{"compound": "Ag2CdGeS4", "space_group": "I-4", "system": "point defect V_S", "method": "the study of a defect in DD-RSH-CAM (with r2SCAN+rVV10's lattice and size correction)", "donor ionisation energy E_C − E_D calculated with DD-RSH-CAM [eV]": 1.72, "defect acceptor level above the VBM (DD-RSH-CAM) [eV]": 2.24, "ΔE between deepest V_anion level and nearest band edge (DD-RSH-CAM) [eV]": 0.88}